Within detailed balance with unit sticking on r2SCAN+rVV10//rev-vdW-DF2, Al(CH3CH(CH2)CH3)2Cl adsorbed on the Al/Ni-terminated NiAl(110) surface (remark: the same calculation in rev-vdW-DF2 missed its lab check on binding energies) is found to have a log10 of the rate constant for desorption in s⁻¹ at 200 °C of 1.2, a log10 of the rate constant for desorption in s⁻¹ at 300 °C of 4.2 and a log10 of the rate constant for desorption in s⁻¹ at 400 °C of 6.3.

The reaction N-H* + SiH3(NSi2H6) → N-SiH3* + disilazane on amorphous Si3N4, surface groups: 4.3 NH2/nm² + 4.3 NH/nm² (supercell area of 1.16 nm²) was studied in ωB97M-V//r2SCAN+rVV10 (remark: r2SCAN+rVV10 missed its lab check on barriers; its edge-sharing tetrahedra may be unusually reactive; one patch of a glass that a learned potential made; the slab has a lower form), where its activation energy from the adsorbed state equals 1.12 eV and its energy of the transition state with respect to the separated reactants equals 0.34 eV.

Within r2SCAN ΔSCF, Ge on Si's site next to Zn on Si's site in diamond cubic Si in Fd-3m (charge -2, atom: Zn with 3 Si at 2.33 to 2.34 Å and 1 Ge at 2.39 Å, part of the defect) (remark: such values missed their lab check, which had only other elements; one k-point can split like atoms by about 0.3 eV) is found to have a Zn 2p core-level binding energy shift relative to substitutional Zn on the Si site in charge state -2 of 0.00 eV, an initial-state contribution to the Zn 2p core-level shift relative to substitutional Zn on the Si site in charge state -2 of -0.07 eV and a Zn 2p XPS shift due to final-state effects (referenced to zinc substituting for silicon in the -2 charge state) of 0.07 eV.

Within r2SCAN+rVV10, the short-circuited Pt/BaTiO3/Pt heterostructure (tetragonal P4mm film, all layers (001)-oriented) (17 cation planes thick, ending in BaO, fcc Pt strained to fit the film, abrupt single-domain model, planes counted from the interface that the polarization points away from) (remark: not checked against measurements) is found to have a cation–anion polar displacement along the film normal in cation plane 13 of 0.15 angstrom, a cation–anion polar displacement along the film normal in cation plane 14 of 0.16 angstrom, a cation–anion polar displacement along the film normal in cation plane 15 of 0.16 angstrom, a cation–anion polar displacement along the film normal in cation plane 16 of 0.15 angstrom and a cation–anion polar displacement along the film normal in cation plane 17 of 0.18 angstrom.

A carbon self-interstitial in beta-carborundum (3C polytype, charge 0, spin 1, about D2d symmetry, nucleus: Si with 4 C at 1.78 to 1.89 Å, 1.78 Å from the atom with the most spin, mean of 4 alike) was studied in DD-PBE0 on HSE06 geometries (remark: the isotropic part lacks core polarization), where its ²⁹Si a_iso equals -49.4 MHz and its anisotropic part b of the silicon-29 hyperfine interaction (where A∥ = a + 2b) equals -4.26 MHz.

Within PBE0-D3(BJ)//ωB97X-D3(BJ), gaseous EtCp (name: ethylcyclopentadienyl radical) (remark: not checked against measurements) is found to have a vertical ionisation energy (VIE) of 7.88 eV, an EA_vert of 1.36 eV and a VDE (anion) of 1.82 eV.

Within transition-state theory on r2SCAN+rVV10, the reaction Ru(EtCp)2 → C14H17Ru* + H* (by C-H scission; Ru(EtCp)2 = bis(ethylcyclopentadienyl)ruthenium) at a full inhibitor layer of butanethiol (bound by BuSH → C4H9* + S* + ½ H2; 2.7 per nm²), less one molecule per cell, on clean W(110) (in-plane cell area 1.48 nm², pressure of the gas 10 Pa) (remark: not checked against measurements; a spectator ligand has slipped on or left its metal; no path to this product was searched; with estimated vibrations) is found to have a log10(k_−1/s⁻¹) for the reverse step at 250 °C of 0.2.

Within rev-vdW-DF2, cyclo[C(CH2)CHCHCHCH] adsorbed on Si-terminated PtSi(011) (axes b < a < c) (remark: this method missed its lab check) is found to have an adsorption energy (negative values indicate binding) of -2.81 eV and a formation energy (reference species: CH4(g), H2(g)) of 5.03 eV.